Computed values

r²SCAN predicts that a Ga atom (bonded to 4 O; 3.41 Å from the defect) at interstitial H (charge -1; as a hydroxyl; nearest metals Ga at 2.4 Å, In at 2.4 Å, Zn at 2.4 Å, In at 2.7 Å and Ga at 3.4 Å) in amorphous InGaZnO4 (cooled at 3 K/ps) (remark: such values missed their lab check; a learned potential made the glass; metals trap two of the electrons, and in HSE06 such forms are almost never as stable as charge +1; includes a lasting rearrangement of the glass) has a ⁷¹Ga quadrupole coupling constant (C_Q) of 13.1 MHz and an electric-field-gradient (EFG) asymmetry η of 0.66.